Q: What does DD-RSH-CAM give for a C(F) center in tetragonal MgF2 (remark: this charge state isn't settled)?
A: The closest carbon–fluorine distance, charge state +5 is 1.26 Å, the off-center distance of the C dopant, charge state +5 is 1.97 Å, the closest carbon–fluorine distance, charge state +3 is 1.27 Å, the off-center distance of the C dopant, charge state +3 is 1.44 Å, the closest carbon–fluorine distance, charge state +2 is 1.38 Å and the off-center distance of the C dopant, charge state +2 is 1.75 Å.

Task: estimate the r2SCAN with semicore states result for the 108 O atoms in Ga2O3 with an amorphous structure (defect-free, quenched sample 4) (remark: such values missed their lab check; a learned potential made the glass).
Answer: all-site mean magnitude of C_Q (e²qQ/h) for ¹⁷O 5.20 MHz, average magnitude of C_Q(¹⁷O) for the 97 O atoms bonded to 3 metals 5.45 MHz and average magnitude of C_Q(¹⁷O) for the 9 O atoms bonded to 4 metals 2.59 MHz

Q: What does DFT-r2SCAN give for a Hf atom (bonded to 5 O at 2.03 to 2.33 Å and 2 W at 3.04 to 3.18 Å; 2.6 Å into the monoclinic HfO2(010) from the electrode's outer plane) in a stack of monoclinic HfO2(010) between W(110) electrodes (remark: one small model of the interface)?
A: The ground-state net Bader charge on the hafnium atom is 2.33 e and the change in the atom's electron count on creating its core hole, for bands within about 1 eV of the Fermi level is 0.69.

Task: estimate the transition-state theory on RPBE//r2SCAN+rVV10 result for the etch step (*Si)2Si(OH)2 + H2O(g) + H2O(g) → (*Si)Si(OH)3 + *SiH + H2O(g) (H2O breaking the Si-Si back bond, with a second H2O as the proton's relay; once the site has reacted with 1 H2O) on H-terminated Si(100)-(2×1), one H per dimer atom (1.18 nm² cell) (remark: r2SCAN+rVV10 missed its lab check on barriers).
Answer: log10 of the rate constant (s⁻¹) from the adsorbed state at 25 °C -18.4 and log10 of the rate constant (s⁻¹) from the adsorbed state at 250 °C -5.8

Task: estimate the harmonic transition-state theory on rev-vdW-DF2 result for AlH2(acac)(a) → AlH2(a) + acac(a) on iridium(111) (acac: acetylacetonate) (remark: this method missed its lab check on barriers; the path may rise further; the barrier may be far too high, as the path may not begin at the reactant's lowest pose; only an estimate, as no saddle converged).
Answer: log10 of the reaction probability per incident gas molecule at 300 °C -4.3

Task: estimate the r2SCAN+rVV10//rev-vdW-DF2 result for AlI adsorbed on Mo(110) (remark: the same calculation in rev-vdW-DF2 missed its lab check).
Answer: adsorption energy, with more negative values meaning stronger binding -3.66 eV and energy of formation from Al(s), HI(g) and H2(g) -2.81 eV

Task: estimate the DFT-r2SCAN result for Cl substituting for Ir at the Σ3 (112)[1-10] symmetric tilt grain boundary in CsCl-type IrAl (substituting for Ir 0.7 Å from the boundary plane, one solute atom per 0.88 nm²) (remark: not checked against measurements).
Answer: E_seg vs. substitutional solute in bulk IrAl (E_seg < 0: segregation favored) -1.52 eV

Task: estimate the ωB97M-V//ωB97X-D3(BJ) result for gaseous W(CO)5 (name: pentacarbonyltungsten).
Answer: ΔE_relax (cation, neutral geometry → cation geometry) -0.22 eV and change in anion energy upon geometry optimization from the neutral structure -0.18 eV

Task: estimate the harmonic transition-state theory on optB88-vdW//rev-vdW-DF2 result for the reaction Ru(tmm)(CO)2* → Ru(CO)2* + tmm* on Al-terminated RuAl(100) (tmm: trimethylenemethane) (remark: the same calculation in rev-vdW-DF2 missed its lab check on barriers; a bond is so stretched that an adsorbate may be little more than its pieces).
Answer: log10 of the forward rate coefficient in s⁻¹ at 200 °C 9.9, log10 of the forward rate coefficient in s⁻¹ at 300 °C 10.5 and log10 of the forward rate coefficient in s⁻¹ at 400 °C 10.9

Task: estimate the r2SCAN-D4//ωB97X-D3(BJ) result for the reaction CF3CF2CH3(g) + e⁻ → C2F5(g) + CH3⁻(g) (parent molecule: 1,1,1,2,2-pentafluoropropane) (remark: not checked against measurements).
Answer: 0 K thermochemical threshold energy 4.00 eV

Q: What does optB88-vdW//rev-vdW-DF2 give for the reaction MoH2Cp2* → MoH2(Cp)* + (Cp)* on Mo/N-terminated β-Mo2N(001) (remark: the same calculation in rev-vdW-DF2 missed its lab check; it probably has a faster way to split)?
A: The reaction barrier measured from the adsorbed reactant is 0.04 eV and the transition-state energy relative to the gas-phase reactant is -3.77 eV.

Q: What does RPBE ΔSCF on r2SCAN+rVV10 geometries give for a surface Cu atom (bonded to 9 Cu, and to C of the adsorbate; 0.1 Å above the adsorbate-free surface's top heavy atom; one of 2 alike) beside intact adsorbed CoCp(CO)2 on bare Cu(111) slab (coverage 1.14 per nm²) (remark: its lab check passed, but had no case like this)?
A: The Fermi-referenced Cu 2p3/2 XPS binding energy calibrated to a single measured peak is 933.13 eV and the ΔBE(Cu 2p3/2) vs. the substrate peak is 0.32 eV.

Task: estimate the DFT-r2SCAN result for wurtzite-structure GaN ((0001) film at -1% biaxial strain, uniform polarization reversal through the layered hexagonal structure).
Answer: spontaneous polarization P_s (half the switched charge along c) 137.6 μC cm⁻²

Q: What does ωB97M-V/SMD//B3LYP-D4 give for the aqueous cleavage of the Si-N bond of SiF3-NHSi(OH)3 (a cluster model of silicon nitride) by HF2⁻ (3 further explicit waters, etchant at 1 mol/L, associative path) (remark: this method missed its lab check)?
A: The electronic energy of the fourth transition state relative to the separated reactants (Si-N breaks and H transfer) is -113.6 kJ/mol and the product complex (PC) electronic energy relative to infinitely separated reactants is -175.8 kJ/mol.

Q: What does r2SCAN+rVV10 give for La-doped wurtzite AlN with La on 33.3% of cation sites (stress-free, one quasi-random Al32La16N48 cell)?
A: The mean atomic charge of Al from Bader analysis is 2.47 e, the mean atomic charge of La from Bader analysis is 1.79 e and the mean atomic charge of N from Bader analysis is -2.24 e.

Task: estimate the DFT-r2SCAN result for Nb (space group Im-3m, no. 229) (remark: not checked against measurements).
Answer: area-normalized bulk ballistic conductance G_bal/A along [111] at 300 K 1.85 ×10¹⁵ S/m²

Q: What does optB88-vdW//rev-vdW-DF2 give for the (110) surface of CuAl (space group C2/m, no. 12) (outer planes as cut: Cu/Al/Al/Al at depths of 0.0/0.5/0.9/1.4 Å, axes: 12.1 × 4.1 × 6.9 Å) (remark: not checked against measurements)?
A: The surface energy (at mid-range chemical potentials) is 1.6 J/m^2.

Task: estimate the DFT-r2SCAN result for an O atom (bonded to 2 Ga and 1 Zn; 2.66 Å from the defect) at an O vacancy (charge 0; the missing O was bonded to 3 Ga; nearest metals Ga at 1.4 Å, Ga at 1.6 Å, Ga at 3.3 Å, Zn at 3.3 Å and Zn at 3.3 Å) in a-InGaZnO (In:Ga:Zn = 1:3:2) (remark: not checked against measurements; a learned potential made the glass; with the core hole its sign may differ).
Answer: O 1s binding energy shift without final-state effects, relative to the O average in the defect-free film -0.06 eV and ΔE_B(O 1s, initial state) with respect to the same site in the defect-free cell -0.11 eV

Q: What does CCSD(T)//ωB97X-D3(BJ) give for the formation of the LaCl2⁺/SiH3⁻ ion pair in electron collisions with free La(SiH3)Cl2 molecules (remark: not checked against measurements)?
A: The 0 K thermochemical threshold energy is 6.93 eV.

Task: estimate the ωB97M-V//PBE0-D3(BJ) result for the gas-phase reaction SbH2Ph → SbH + C6H6 (remark: not checked against measurements).
Answer: enthalpy change of the reaction at 298 K 62.2 kJ/mol, Gibbs free energy of reaction at 298 K and 1 bar 30 kJ/mol, Gibbs free energy of reaction at 500 K and 1 bar 7 kJ/mol and Gibbs free energy of reaction at 700 K and 1 bar -15 kJ/mol

Task: estimate the DFT-r2SCAN result for a Zn atom (neighbours O at 1.94, 1.95, 1.96 and 1.97 Å; nearest metal Ga at 2.95 Å; 5.21 Å from the defect) at an O vacancy holding one H (charge 0; as H on metal; the missing O was bonded to 1 Ga and 3 Zn; nearest metals Ga at 2.0 Å, Zn at 2.0 Å, Zn at 2.3 Å, Zn at 2.6 Å and Ga at 3.5 Å) in a-Ga-Zn-O (cation ratio Ga:Zn = 1:2) (remark: a learned potential made the glass; this form is never the stable one in HSE06).
Answer: s-orbital spin population in the atom's PAW sphere 0.005 electrons, atomic p spin population (PAW sphere) 0.004 electrons and local d spin magnetization in the PAW sphere 0.002 electrons

Q: What does DFT-r2SCAN give for an O atom (bonded to 2 In, 1 Ga and 1 Zn at 1.91 to 2.29 Å) in a-InGaZnO (In:Ga:Zn = 1:2:1) (defect-free, quenched sample 3) (remark: such values missed their lab check; a learned potential made the glass)?
A: The C_Q(¹⁷O) is -3.96 MHz and the electric-field-gradient (EFG) asymmetry η is 0.67.

Q: What does DD-PBE0 give for an interstitially incorporated H2 molecule in amorphous indium-zinc oxide (In:Zn molar ratio of 2:1) (remark: a learned potential made the glass; not checked against measurements; only 4 of 8 sites gave a value)?
A: The standard deviation over sites beside voids of the lowest single-hop barrier (charge 0, from one H on metal and a hydroxyl to H2) is 0.32 eV, the scatter (one standard deviation) among sites beside voids of the lowest single-step reaction barrier from H2 to one H on a metal atom and an OH group in charge state 0 is 0.11 eV and the std. dev. among sites neighboring voids of the lowest single-hop E_a for H2 migration (charge 0) is 0.31 eV.

Q: What does HISS give for W on In's site with added H near the interface of amorphous Al2O3 on amorphous In3GaZn2O8 (2.5 Å into the amorphous In3GaZn2O8 from interface 1) (remark: one site in one model; one charge is only metastable; the glass itself may hold the carrier; includes a wider rearrangement of the stack; its depth differs with its charge; the same calculation in HSE06 missed its lab check)?
A: The ε(+4/+3) − E_VBM, a-In3GaZn2O8 is 3.91 eV and the ε(+4/+2) − E_VBM, a-In3GaZn2O8 is 3.26 eV.

Task: estimate the ωB97M-V without VV10//ωB97X-D3(BJ) result for gaseous AlI (name: aluminium monoiodide) (remark: not checked against measurements).
Answer: rotationally averaged electronic polarisability in the static limit 11.3 Å³

Task: estimate the DFT-r2SCAN result for a free-standing 0.62 nm thick (110) film of CoSi (space group P213) (12 atomic layers, both faces Si-terminated and cut 0.58 Å above the next Co/Si layer, 300 K, current along [001], by projection on atomic spheres) (remark: magnetic here, unlike the bulk, perhaps spuriously; functionals differ widely on its moments).
Answer: ballistic conductance projected onto layer 1 from the top (Si), normalised to the total 3.8 %, relative contribution of atomic layer 2 from the top (cobalt and silicon) to the ballistic conductance 17.3 %, ballistic conductance projected onto layer 3 from the top (Co), normalised to the total 5.8 %, ballistic conductance projected onto layer 4 from the top (Co), normalised to the total 10.3 %, relative contribution of atomic layer 5 from the top (cobalt and silicon) to the ballistic conductance 9.8 % and ballistic conductance projected onto layer 6 from the top (Si), normalised to the total 1.2 %

Task: estimate the r2SCAN+rVV10 result for the band of the Si-O stretch of O bonded to Hf and Si (one mode per cell) at the reacting site after the step O-H* + SiMe2(NMe2)2 → O-SiMe2(NMe2)* + HNMe2 on hydroxylated m-HfO2(-111) with 2.3 terminal and 2.3 bridging OH groups per nm² (1.3 nm² cell) (remark: not checked against measurements; the product may have lower forms).
Answer: IR band intensity per simulation cell (electric field along the surface normal) 130 km/mol

Q: What does scalar-relativistic PBE0 give for a pair of neutral K and Fe atoms in vacuum (lowest electronic state found, relative to the separate atoms) (remark: not checked against measurements)?
A: The E_int at R = 0.5 Å is 950.6 eV, the E_int at R = 0.6 Å is 529.1 eV, the E_int at R = 0.7 Å is 288.3 eV, the E_int at R = 0.8 Å is 166.5 eV, the E_int at R = 0.9 Å is 102.9 eV and the E_int at R = 1 Å is 66.64 eV.

Task: estimate the r2SCAN+rVV10//rev-vdW-DF2 result for CHNH(ads) → CNH(ads) + H(ads) on NiAl(110) with mixed Al/Ni termination (remark: the same calculation in rev-vdW-DF2 missed its lab check).
Answer: reaction barrier measured from the adsorbed reactant 1.00 eV

Q: What does r2SCAN+rVV10 give for the reaction MoO2Cl2 → MoO2Cl* + Cl* on amorphous MoO3 surface bearing 4.1 OH groups per square nanometer, a model of the native oxide on Mo metal (1.46 nm² cell) (remark: not checked against measurements; one patch of a glass that a learned potential made; the product isn't quite the equation's)?
A: The reaction energy before product desorption, relative to the separated reactants is -0.61 eV.

Q: What does r2SCAN-D4//ωB97X-D3(BJ) give for the gas-phase dissociative ionization e⁻ + BCl2(OSiMe3) → BCl(OSiMe3) + Cl⁺ + 2 e⁻ (remark: not checked against measurements)?
A: The 0 K thermochemical threshold energy is 18.05 eV.

Task: estimate the PBEsol on HSE06 geometries result for the C(Si)–C(N) complex in beta-Si3N4 (charge +2, spin 1/2, on the N site with 3 Si at a mean 1.73 Å, about Cs symmetry, nucleus: C with 1 N at 1.44 Å, 1 C at 1.47 Å and 1 Si at 1.95 Å, part of the defect and with the most spin).
Answer: ¹³C isotropic hyperfine parameter a_iso 82.4 MHz, ¹³C anisotropic hyperfine parameter b (A∥ = a + 2b) 72.4 MHz and Voronoi atomic spin population ρ 0.700 electrons